DFT results

When the removal of one surface atom as H2O(g) on rearranged configuration of F-bearing a-Al2O3 after HF adsorption at 7.2 molecules/nm² (1.11 nm² cell) is calculated with RPBE//r2SCAN+rVV10 (remark: not checked against measurements; a rebuilt layer, which a real surface needn't reach; an upper bound; one patch of a glass that a learned potential made), the removal energy (at the easiest site found, with any ligands taken from the surface) is 0.81 eV.

We ran r2SCAN+rVV10//rev-vdW-DF2 on Al(CH3)ClI adsorbed on the Al/Sc-terminated Al3Sc(111) surface (remark: the same calculation in rev-vdW-DF2 missed its lab check on binding energies; some starts fell apart, so it may be short-lived) and found that its harmonic free energy of adsorption at 10 Pa (200 °C) is -0.80 eV, its harmonic free energy of adsorption at 10 Pa (300 °C) is -0.53 eV and its harmonic free energy of adsorption at 10 Pa (400 °C) is -0.26 eV.

We ran r2SCAN ΔSCF on an In atom (with a share of the trapped electrons; neighbours O at 2.13, 2.24 and 2.24 Å; nearest metal In at 2.82 Å; 2.6 Å from the defect) at interstitial H (charge -1; as a hydroxyl; nearest metals Ga at 2.4 Å, Ga at 2.5 Å, In at 2.6 Å, Ga at 2.7 Å and In at 2.9 Å) in a-InGaZnO (In:Ga:Zn = 1:4:1) (remark: not checked against measurements; a learned potential made the glass; metals trap two of the electrons, and in HSE06 such forms are almost never as stable as charge +1; includes a lasting rearrangement of the glass; without the cell's charged background, about 0.2 eV higher per unit of positive charge) and found that its core-level In 3d binding-energy shift (relative to its element's mean in the defect-free film) is -0.10 eV.

When MoOBr3 on Si-terminated tetragonal MoSi2(112) is calculated with rev-vdW-DF2 (remark: some starts fell apart, so it may be short-lived), the Mo-O bond length within the adsorbate is 2.35 Å.

When CH4 adsorbed on Al-terminated RuAl(100) precovered with 7.4 CH3 per nm² (1.07 nm² cell) is calculated with optB88-vdW//rev-vdW-DF2 (remark: the same calculation in rev-vdW-DF2 missed its lab check on clean surfaces), the adsorption energy (negative if bound) is -0.16 eV and the change in adsorption energy from the clean surface (positive if weaker) is -0.02 eV.

When the reaction O-H* + Ru(EtCp)2 → O-Ru(EtCp)* + EtCpH (Ru(EtCp)2 = bis(ethylcyclopentadienyl)ruthenium) at a full inhibitor layer of (dimethylamino)trimethylsilane (bound by SiMe3(NMe2) + H* → SiC3H9* + C2H7N; 2.0 per nm²), less one molecule per cell, on β-Si3N4(0001) with 6.0 OH and 6.0 NH per nm² (1.50 nm² cell) is calculated with optB88-vdW//r2SCAN+rVV10 (remark: not checked against measurements; from a constrained structure, not a true saddle; the slab has a lower form), the transition-state energy (relative to the separated reactants) is -0.15 eV, the activation barrier (from the adsorbed state) is 1.24 eV and the shift of the transition-state energy by the inhibitor (inhibited less uninhibited surface, each at its best site) is -0.67 eV.

We ran DFT (LDA) on Hf0.5Zr0.5O2:Mg (Pca2₁, 3.12% cation-site substitution, 1.56% of O sites vacant for charge balance) ((001) film at -2% biaxial strain, one quasi-random Zr16Hf15MgO63 cell, single domain, axis 1 the long one and 3 along the polarization as counted from fluorite) (remark: not checked against measurements) and found that its piezoelectric constant e31 is -0.21 C/m², its piezoelectric constant e32 is -1.61 C/m², its piezoelectric constant e15 is 0.07 C/m² and its piezoelectric constant e24 is 0.93 C/m².

We ran transition-state theory on rev-vdW-DF2//r2SCAN+rVV10 on the reaction Ru(dmpd)2 → C14H21Ru* + H* (by C-H scission; Ru(dmpd)2 = bis(2,4-dimethylpentadienyl)ruthenium) at a full inhibitor layer of acetic acid (bound by AcOH → C2H3O2* + ½ H2; 7.6 per nm²), less one molecule per cell, on bare ruthenium(0001) (1.57 nm² cell, gas at 10 Pa) (remark: not checked against measurements; with estimated vibrations) and found that its Arrhenius activation energy of the reaction from the adsorbed state (250 °C) is 1.86 eV, its log10 of the rate constant of the reaction from the adsorbed state in s⁻¹ (250 °C) is -5.5 and its log10 of the reaction probability per collision (250 °C) is -20.9.

When an adlayer of NH on Si-terminated TiSi(210) (axes b < c < a) (0.97 nm² cell) is calculated with rev-vdW-DF2 (remark: not checked against measurements), the mean formation energy per adsorbate (12.3 per nm², against NH3(g) and H2(g)) is -0.45 eV.

We ran DFT-PBEsol on Mg on Al's site in zinc-blende AlAs (F-43m) (charge -1) and found that its on-site force constant of Mg (in any direction) is 6.9 eV/Å².

We ran B2GP-PLYP-D3(BJ)//ωB97X-D3(BJ) on the gas-phase dissociative ionization e⁻ + SiH2I → SiH2 + I⁺ + 2 e⁻ (remark: not checked against measurements) and found that its thermochemical threshold energy at 0 K is 12.61 eV.

When Si–O bond cleavage in the silicon oxynitride cluster model Si(NHSiH3)(OSiH3)(OH)-OSiH3 by H3PO4 in aqueous solution (3 further explicit waters, etchant at 1 mol/L, associative path) is calculated with ωB97M-V/C-PCM//B3LYP-D4 (remark: this method missed its lab check), the Gibbs energy of the reactant complex relative to the separated reactants (25 °C) is 34.7 kJ/mol, the Gibbs energy of the first intermediate relative to the separated reactants (adduct, 25 °C) is 2.8 kJ/mol, the Gibbs energy of the second intermediate relative to the separated reactants (adduct, 25 °C) is 61.9 kJ/mol, the Gibbs energy of the third transition state relative to the separated reactants (Si-O breaks, 25 °C) is 68.7 kJ/mol and the Gibbs energy of the product complex relative to the separated reactants (25 °C) is 28.6 kJ/mol.

When the etch step (*O)3SiCl + HF(g) + HF(g) → (*O)3SiF + HCl(g) + HF(g) (HF replacing Cl, with a second HF as the proton's relay) on α-cristobalite SiO2(101) with 4.9 Cl per nm² (1.63 nm² cell) is calculated with r2SCAN+rVV10, the length of the new Si-F bond in the product is 1.57 Å.

When gaseous PtBr3 (name: platinum tribromide) is calculated with ωB97M-V//ωB97X-D3(BJ), the Pt 5d share of the extra electron's orbital in the relaxed anion is 57 %, the Br 4p share of the extra electron's orbital in the relaxed anion is 43 % and the root-mean-square radius of the extra electron's orbital in the relaxed anion is 2.0 Å.

When the removal of one surface atom as AlBr2(g) on aluminum (110) surface, bare before adsorption, with 8.9 × 10¹⁴ Br atoms/cm² adsorbed (0.90 nm² cell) is calculated with RPBE//r2SCAN+rVV10 (remark: not checked against measurements; a rebuilt layer, which a real surface needn't reach; an upper bound), the removal energy (at the easiest site found, with any ligands taken from the surface) is 1.64 eV.

When the reaction Al(C2H5)2Cl* → Al(C2H5)Cl* + C2H5* on Al/Rh-terminated RhAl(110) is calculated with r2SCAN+rVV10//rev-vdW-DF2 (remark: this method puts whole depositions too far uphill), the reaction energy (each species adsorbed separately) is -0.04 eV.

We ran DFT-r2SCAN on an O atom (bonded to 1 In, 1 Ga and 2 Zn at 1.82 to 2.33 Å) in a-InGaZnO (In:Ga:Zn = 2:1:2) (defect-free, quenched sample 4) (remark: such values missed their lab check; a learned potential made the glass) and found that its quadrupole coupling C_Q of ¹⁷O is 3.52 MHz and its field-gradient asymmetry η is 0.81.

When a neutral Al atom interacting with a neutral La atom in vacuum (lowest electronic state found, classical scattering by the repulsive part of the potential, by centre-of-mass energy) is calculated with scalar-relativistic Hartree-Fock (remark: not checked against measurements), the momentum-transfer cross section (at 100 eV) is 4.63 Å², the momentum-transfer cross section (at 300 eV) is 2.54 Å², the momentum-transfer cross section (at 1000 eV) is 1.24 Å² and the momentum-transfer cross section (at 3000 eV) is 0.586 Å².

When the fragmentation of the adsorbed Al(acac)Cl complex into surface-bound AlCl and acac species on NiAl(110) terminated by a layer of aluminum and nickel atoms (acac: acetylacetonate) is calculated with RPBE//rev-vdW-DF2, the activation barrier from the adsorbed reactant is 1.82 eV.

When monoclinic (P21/c) HfO2 with Ce on 6.25% of the cation sites (clamped to the polar phase's (001) plane at -1% biaxial strain, in its own lowest orientation, one quasi-random Hf30Ce2O64 cell) is calculated with HSE06 on r2SCAN+rVV10 geometries (remark: not checked against measurements), the highest filled level relative to the polar Pca21 film's (aligned at the anions) is -0.07 eV and the lowest empty level relative to the polar Pca21 film's (aligned at the anions) is 0.09 eV.

We ran transition-state theory on ωB97M-V//PBE0-D3(BJ) on the gas-phase reaction AlMe2(NiPr2) → AlMe2(NHiPr) + propene (remark: not checked against measurements) and found that its log10 of the high-pressure rate constant in s⁻¹ (200 °C) is -17.6, its log10 of the high-pressure rate constant in s⁻¹ (300 °C) is -12.2 and its log10 of the high-pressure rate constant in s⁻¹ (400 °C) is -8.4.

When an O atom (bonded to 2 In and 1 Ga; 3.22 Å from the defect) at interstitial H (charge -1; as a hydroxyl; nearest metals In at 2.6 Å, In at 2.7 Å, In at 2.9 Å, In at 2.9 Å and Ga at 3.2 Å) in a-InGaZnO (In:Ga:Zn = 3:2:1) is calculated with HSE06 on r2SCAN geometries (remark: such values missed their lab check; a learned potential made the glass; it may ionize in a larger cell; metals trap two of the electrons, and in HSE06 such forms are almost never as stable as charge +1), the quadrupole coupling C_Q of ¹⁷O is 6.05 MHz.

When gaseous Hf(MeCp) (name: (methylcyclopentadienyl)hafnium) is calculated with ωB97M-V//ωB97X-D3(BJ) (remark: not checked against measurements; spin-contaminated), the vertical ionization energy is 5.91 eV.

We ran BEEF-vdW on rescaled rev-vdW-DF2 geometries on Ru in place of one Si atom 1.5 Å below the Si-terminated IrSi(011) surface (axes b < a < c) (remark: the same calculation in rev-vdW-DF2 missed its lab check on pure metals; a whole plane shifted sideways, so it may depend on the slab's size; reference state: a whole plane shifted sideways, so it may depend on the slab's size) and found that its segregation energy (from the like site 4.5 Å deep, negative if this site is favored) is -0.41 eV.

When Ta in an interstitial position in YAG (YAG) (No. 230) is calculated with r2SCAN with HSE06 band edges (remark: a lower state may be missing; spin-orbit coupling matters here, and is left out; less sure for a partly filled d or f shell; an unsure finite-size correction; the host's gap may be too narrow), the transition level above valence band (+5/+4) is 2.94 eV, the transition level below conduction band (+5/+4) is 3.31 eV, the transition level above valence band (+4/+3) is 3.87 eV, the transition level below conduction band (+4/+3) is 2.38 eV, the transition level above valence band (+3/+2) is 4.47 eV and the transition level below conduction band (+3/+2) is 1.78 eV.

When a rutile cell of 8 TiO2 formula units with 1 Ti replaced with Zn and 2 H inserted interstitially (lowest arrangement found, stress-free, space group Cm, the ideal rutile cell's axes a ≤ b) is calculated with DFT-PBEsol (remark: the same calculation in PBEsol on the r2SCAN+rVV10 structure missed its lab check), the optical permittivity along a is 6.27, the optical permittivity along b is 6.31 and the optical permittivity along c is 7.32.

When single Cu atom on S-deficient freestanding monolayer 1T-SnS2, with a closest pair of S atoms removed from the top and bottom surfaces (where it lands, in a periodic sheet of 46 atoms) is calculated with HSE06+rVV10 on r2SCAN+rVV10 geometries, the highest filled level relative to the vacuum (on the atom's side) is -6.10 eV and the lowest empty level relative to the vacuum (on the atom's side) is -5.22 eV.

We ran DFT-PBEsol on LuAuSi (lutetium gold silicide) (No. 187) (r2SCAN structure) and found that its mean Fermi velocity is 5.61 ×10⁵ m/s.

We ran r2SCAN+rVV10 on the HCHO adsorption complex on clean Cu(111) (coverage 1.14 per nm², intact) and found that its net Bader charge on the adsorbate is -0.51 e and its work function change on adsorption is -0.32 eV.

When the reaction La* + 3 F* + 2 THF(g) → La vacancy + LaF3(THF)2(g) at a top La atom (originally bonded to 9 F) on (0001) LaF3 (1.33 nm² cell) is calculated with r2SCAN+rVV10 (remark: not checked against measurements), the overall reaction energy per atom removed is 4.40 eV.

When one Co atom on free-standing single-layer h-BN with a tetravacancy (one N and its three neighbours) where O replaces each of the 6 rim atoms is calculated with RPBE on r2SCAN+rVV10 geometries (remark: the same calculation in r2SCAN+rVV10 missed its lab check), the binding energy (at its deepest site, against the free atom, positive if bound) is -0.04 eV, the energy relative to the free atom (at the transition state for passing through) is 0.80 eV, the energy relative to an adatom on the pristine sheet (at its deepest site) is 0.04 eV and the energy relative to an adatom on the pristine sheet (at the transition state for passing through) is 0.80 eV.

When gaseous SnCp (name: (cyclopentadienyl)tin) is calculated with binary-encounter-Bethe (BEB) theory on Hartree-Fock orbitals with an ωB97M-V threshold (remark: not checked against measurements), the total electron-impact ionization cross section at 50 eV is 15.8 Å², the total electron-impact ionization cross section at 70 eV is 16.0 Å², the total electron-impact ionization cross section at 100 eV is 15.0 Å², the total electron-impact ionization cross section at 200 eV is 11.3 Å², the total electron-impact ionization cross section at 500 eV is 6.42 Å² and the total electron-impact ionization cross section at 1000 eV is 3.84 Å².